Task: estimate the rev-vdW-DF2 result for SiCl3 adsorbed on Si-terminated tetragonal MoSi2(112) precovered with 3.2 CH per nm² (surface cell area 1.24 nm²).
Answer: d_min(Si_ads-Si_surf) 2.35 Å and longest Cl–Si bond in the adsorbed species 2.08 Å

Q: What does rev-vdW-DF2 give for SiHCH3 on the Si-terminated (111) surface of C54-phase TiSi2?
A: The d_min(Si_ads-Si_surf) is 2.46 Å, the shortest adsorbate-to-substrate Si–Ti bond distance is 2.59 Å, the length of the C–H bond in the adsorbed state is 1.10 Å, the length of the C–Si bond in the adsorbed state is 1.89 Å and the length of the Si–H bond in the adsorbed state is 1.50 Å.